Simulation summary

At the r²SCAN level, self-trapped holes (a peroxide at charge +2) in amorphous In-Ga-Zn oxide (In:Ga:Zn = 2:1:3) (on atoms within a few Å of an O site at the top of the valence band, originally bonded to Zn at 2.00 Å, Zn at 2.00 Å, Zn at 2.05 Å, In at 2.14 Å, Fermi level at the conduction band minimum, against the perfect film) (remark: a learned potential made the glass; not checked against measurements, and a related check on crystals missed; one site in one model; the holes would rather be in the valence band) shows a defect formation energy, q = +2 of 2.50 eV.
According to r2SCAN-D4//ωB97X-D3(BJ), the gas-phase dissociation AlMe(OMe) → AlMe + OCH3 (remark: not checked against measurements) has a dissociation energy at 0 K of 3.48 eV.
According to scalar-relativistic Hartree-Fock, an isolated neutral K–Sn atom pair (lowest-energy state found, with respect to the isolated atoms) (remark: not checked against measurements) has an energy relative to the separated atoms at R = 1.2 Å of 79.34 eV, an energy relative to the separated atoms at R = 1.3 Å of 55.89 eV, an energy relative to the separated atoms at R = 1.4 Å of 39.47 eV, an energy relative to the separated atoms at R = 1.5 Å of 28.04 eV, an energy relative to the separated atoms at R = 1.6 Å of 20.13 eV and an energy relative to the separated atoms at R = 1.8 Å of 10.79 eV.
At the LAK on r2SCAN geometries level, an O atom (bonded to 1 In and 2 Ga at 1.79 to 2.11 Å) in non-crystalline In–Ga–Zn oxide with [In]:[Ga]:[Zn] = 2:3:1 (no defects, quench #2) (remark: such values missed their lab check; a learned potential made the glass; the sign means little, as η is near 1) shows a ¹⁷O quadrupole coupling constant (C_Q) of -4.33 MHz.
According to scalar-relativistic r2SCAN, an isolated neutral Y–Ba atom pair (lowest-energy state found, ratio of the interatomic potential to the unscreened nuclear repulsion) (remark: not checked against measurements) has a screening function χ at an internuclear separation of 2.4 Å of 4.9e-05, a screening function χ at an internuclear separation of 2.6 Å of -2.67e-05 and a screening function χ at an internuclear separation of 2.8 Å of -6.82e-05.
At the rev-vdW-DF2 level, Al(CH3)Br2 on the Al-terminated (110) surface of Al3Ti (remark: this method missed its lab check) shows a ΔE_ads (negative for stable adsorption) of -1.87 eV and a ΔE_form (ref. Al(s), HBr(g), CH4(g), H2(g)) of -3.38 eV.
According to r2SCAN-D4/SMD//B3LYP-D4, the cleavage of the B–O bond by HF in water for the B(OH)2-OB(OH)2 cluster model of B2O3 (3 additional explicit water molecules, 1 M etchant, associative pathway, not the lowest path found) (remark: this method missed its lab check) has a ΔG‡(25 °C, largest rise from reactants or any earlier minimum) of 50.0 kJ/mol.
At the r2SCAN+rVV10 level, a Si dangling bond (backed by three Si, a centre of the Pb family) near the interface of SiO2 on pseudomorphic Si0.75Ge0.25(110) with the in-plane lattice constant of Si (0.9 Å into the Si0.75Ge0.25 from interface 1, total charge 0, reaction: Si• + H2 → Si-H + H) (remark: one path at one site in one model; the released atom ends up bonded, not free; the reactants have a lower arrangement; the products have a lower arrangement; the same calculation in HSE06 missed its lab check) shows an energy change of the reaction (products minus reactants) of 0.17 eV.
At the TASK level, an O vacancy with added N near the interface of amorphous SiO2 on amorphous InGaZnO4 (1.6 Å into the amorphous SiO2 from interface 1) (remark: one site in one model; one charge is only metastable; the same calculation in HSE06 missed its lab check) shows an ε(+1/0) − E_VBM, a-InGaZnO4 of -0.28 eV.
At the PBEsol on r2SCAN geometries level, Pd on Ti's site in TiSi2 (Fddd) (remark: not checked against measurements) shows an E_sol(Pd), μ_Pd = E_bulk(Pd), μ_Ti = E_bulk(Ti) of 1.50 eV.
At the HSE06 ΔSCF level, an Al atom (bonded to 5 O at 1.76 to 2.17 Å; 5.2 Å into the amorphous Al2O3 from the interface) in a stack of Al2O3 on In0.5Ga0.5As(001) with As termination (remark: atoms' shifts narrowly missed their lab check; one small model of the interface; the alloy is an ordered stand-in; the frozen core made Al's shifts 12% off in test molecules) shows a ΔBE(Al 2p) vs. the amorphous Al2O3 interior mean of -0.03 eV.
At the GGA-PBEsol level, P42/nmc-phase Hf0.5Zr0.5O2 whose cation sites are 3.12% Ca and whose O sites are 1.56% vacant, the vacancies compensating the dopant (epitaxial constraint: polar phase (001), biaxial strain -3%, orientation of lowest energy for this phase, 1 SQS, Zr16Hf15CaO63) (remark: the same calculation in r2SCAN+rVV10 missed its lab check) shows a film energy relative to the polar orthorhombic phase (Pca2_1) film of 3.0 meV per formula unit.
At the r2SCAN+rVV10 level, the band of the symmetric C-H stretch of CH3 bonded to N (mixed with the C-H stretch of CH2 bonded to C and N; the higher in wavenumber of 2 such; one mode per cell) at the reacting site after the step Ge-H* + Hf(NEtMe)4 → Ge-Hf(NEtMe)3* + HNEtMe on Ge(100)-(2×1), with one H on each dimer atom (1.3 nm² cell) (remark: the product may have lower forms) shows an average length of the stretching bonds of 1.099 Å, a Cartesian IFC between the bonded atoms in the bond direction of 28.0 eV/Å² and a participation of the named motion in the band of 74 %.
According to r2SCAN ΔSCF on r2SCAN+rVV10 geometries, a Ru atom (in C9H9O3Ru; bonded to 7 C) of the adsorbed product of the step Ru(dmbd)(CO)3 → C9H9O3Ru* + H* (Ru(dmbd)(CO)3 dissociates at a C-H bond of one of the diene's methyls; dmbd = 2,3-dimethylbutadiene) on 0.25 ML O(hcp)/Ru(0001)-(2×2) (areal coverage of 0.99 per square nanometer) (remark: its lab check passed, but had no case like this; the product may have lower forms; less sure for a transition metal in a compound) has a Ru 3d5/2 core-level binding energy relative to EF (calibrated against one experimental peak) of 280.89 eV, a ΔBE(Ru 3d5/2) vs. the substrate peak of 0.89 eV, an initial-state part of BE(Ru 3d5/2) − BE(substrate Ru 3d5/2) of 0.44 eV and a final-state contribution to the Ru 3d5/2 core-level shift relative to the substrate peak of 0.45 eV.
At the r2SCAN on r2SCAN+rVV10 geometries level, a Cl atom (bonded to Al; accepting an H bond from N; one of 3 alike) of intact adsorbed AlCl3 on AlN(0001), with NH2 on three in four of the top Al atoms and NH3 on the rest (coverage 1.00 per nm²) (remark: the slab has an unscreened polarization field) shows a ground-state Bader charge of Cl of -0.80 e, a q_Bader(Cl) with the core hole (hole charge included) of 0.00 e and an increase in the adsorbate's Bader electron population with the core hole (an overestimate of the charge transfer) of 0.16.
At the r2SCAN+rVV10 level, a 180° wall with an (010) wall plane in the polar o-phase (Pca2_1) of Hf0.5Zr0.5O2 (with the tetragonal pattern kept and the polar layers in register, cations ordered in planes that alternate along c) (remark: not checked against measurements) shows a calculated Eg (of a single domain, on the supercell's k-mesh) of 4.5 eV, a calculated Eg (with the walls, on the supercell's k-mesh) of 4.4 eV, an E_VBM − E_VBM(single domain) of 0.09 eV and a CBO relative to a single domain of 0.01 eV.
According to LAK on r2SCAN geometries, a Ga atom (bonded to 4 O; to 5 O without the defect; 2.30 Å from the defect) at an O vacancy holding one H (charge +1; as H on metal; the missing O was bonded to 3 Ga; nearest metals Ga at 1.9 Å, Ga at 2.1 Å, Ga at 2.3 Å, In at 3.0 Å and Ga at 3.4 Å) in amorphous In-Ga oxide (In:Ga = 1:5) (remark: such values missed their lab check; a learned potential made the glass) has a ⁷¹Ga quadrupole coupling C_Q (eQV_zz/h) of 22.8 MHz.
According to r2SCAN with half a core hole, an O atom (neighbours Ga at 1.94 Å (which has 5 O), Ga at 2.01 Å (5 O), Ga at 2.04 Å (6 O), Ga at 2.04 Å (5 O)) in Ga2O3 in the amorphous phase (no defects, quench #4, broadening = 1 eV, energy calibrated to expt. ZnO peak) (remark: not checked against measurements; a learned potential made the glass) has a X-ray absorption cross-section σ at O K-edge peak 1 of 2 of 1.24 Mb and a X-ray absorption cross-section σ at the 2nd of 2 O K-edge peaks of 1.71 Mb.
At the RPBE//rev-vdW-DF2 level, Si2H6 on F-precovered Ir(111) (13.6 F/nm²) (in-plane cell area 1.03 nm²) (remark: the same calculation in rev-vdW-DF2 missed its lab check on clean surfaces; an adsorbed state may be short-lived; it may split as it lands) shows a ΔE_ads (negative for stable adsorption) of -1.05 eV.
At the r²SCAN level, Sb on Y's site in cubic Y2O3 (Ia-3) (charge 0, on the Y site with 6 O at 2.28 Å, atom: O with 1 Sb at 2.14 Å and 3 Y at 2.32 to 2.42 Å, 2.1 Å from the defect) shows a ground-state Bader charge of O of -1.42 e and a shift in the QTAIM atomic charge of O from its value in the defect-free crystal of 0.05 e.
According to ωB97M-V//ωB97X-D3(BJ), gas-phase cleavage of GaH(OH)⁺ into GaH and OH with charge retention on OH (remark: not checked against measurements) has a 0 K dissociation energy of 8.58 eV.
According to transition-state theory on r2SCAN+rVV10, HfCl4 adsorbed on a full inhibitor layer of trichloro(propyl)silane (bound by Si(nPr)Cl3 → SiC3H7* + 3 Cl*; 1.3 per nm²), less one molecule per cell, on bare W(110) (1.48 nm² cell, gas at 10 Pa) (remark: not checked against measurements; with estimated vibrations) has a lg θeq for molecular adsorption at 250 °C, with no reactions considered of 0.0.
According to r2SCAN with semicore states, an O atom (bonded to 1 In and 3 Zn at 1.93 to 2.16 Å) in non-crystalline In–Ga–Zn oxide with [In]:[Ga]:[Zn] = 5:1:3 (no defects, quench #4) (remark: such values missed their lab check; a learned potential made the glass) has a ¹⁷O quadrupole coupling constant (C_Q) of -2.31 MHz.
According to GGA-PBEsol, monoclinic (P21/c) Hf0.5Zr0.5O2 where Al and Y occupy 3.12% and 3.12% of the cation sites and compensating vacancies occupy 1.56% of the O sites (σ = 0, single SQS configuration, Hf15Zr15AlYO63) (remark: not checked against measurements) has a calculated Eg (counting any defect levels) of 3.8 eV.
According to transition-state theory on rev-vdW-DF2//r2SCAN+rVV10, the reaction SiH2Br2(g) → SiH2Br* + Br* (dissociative adsorption; the two halves go to the two atoms of one dimer) at whichever two nearby dimer atoms give the lowest path (bare Si and bare Si) on bare silicon (001) wafer surface, 2×1 reconstructed (A = 2.36 nm² per surface cell) (remark: r2SCAN+rVV10 missed its lab check on barriers) has a log10 of the rate constant in s⁻¹ from the adsorbed state at 800 °C of 11.8 and a log10 of the rate constant in s⁻¹ from the adsorbed state at 1000 °C of 11.9.
At the r2SCAN-D4//ωB97X-D3(BJ) level, the gas-phase protolysis Mo(CH2CHCH2)Cp(CO)2 + HCOOH → Mo(CH2CHCH2)(HCOO)(CO)2 + CpH (remark: the same calculation in ωB97M-V missed its lab check on activation energies; part of the path wasn't followed, so the barrier may be higher) shows a singlet TS enthalpy relative to isolated reactants (T = 298 K) of 117.2 kJ/mol.
At the ωB97M-V/SMD//B3LYP-D4 level, the third transition state in the aqueous cleavage of the Si-O bond of Si(OH)2F-OSiH3 (a cluster model of SiO2) by acid hydrolysis with H3O⁺ (6 further explicit waters, etchant at 1 mol/L, associative path; at this point: 2 H transfers) shows a Si–O(leaving group) Wiberg bond index of 0.43, a central Si atomic charge (IAO) of 1.92 e and a partial charge on the leaving oxygen from intrinsic atomic orbital analysis of -0.92 e.
According to PBE0-D3(BJ), the gas-phase reaction InCl2(StBu) → InCl2(SH) + Me2C=CH2 (remark: not checked against measurements) has a ΔH(298 K) of reaction of 85.5 kJ/mol and a ΔS_rxn at 298 K and 1 bar of 191 J/(mol K).
According to ωB97X-D3(BJ), the transition state of the gas-phase oxygen transfer PtCl2(CO) + N2O → PtOCl2(CO) + N2 (triplet path, step 2 of 2) has an imaginary frequency magnitude of 272 cm⁻¹, a Σq_Hirshfeld (atoms of reactant 1) of 0.32 e and a total spin population on the atoms of the first reactant of 1.04.
At the LAK + defect scattering theory level, Ir on Ni's site in NiSi (Pnma) (remark: not checked against measurements) shows an isotropic average of the dilute-limit defect resistivity per at.% of 5.59 μΩ cm per at.%.
According to ωB97M-V/SMD//B3LYP-D4, the fourth intermediate in the aqueous cleavage of the Si-O bond of Si(OH)3-OB(OH)3⁻ (a cluster model of borosilicate glass) by HF with H3O⁺ (3 further explicit waters, etchant at 1 mol/L, its parts already together, associative path; at this point: adduct) has a Si–O(leaving group) Wiberg bond index of 0.37, a central Si atomic charge (IAO) of 1.92 e, a partial charge on the leaving oxygen from intrinsic atomic orbital analysis of -0.71 e and a new-bond Si–F Wiberg index of 0.51.
According to rev-vdW-DF2, HCHO adsorbate on Al-terminated γ-TiAl (110) has a ΔE_ZPE upon adsorption of 0.09 eV, a sum of net atomic Bader charges over the adsorbate of -1.60 e, a ΔΦ_ads at an area of 1.37 nm² per adsorbate of -0.18 eV and a wavenumber of the stiffest harmonic adsorbate mode of 2963 cm⁻¹.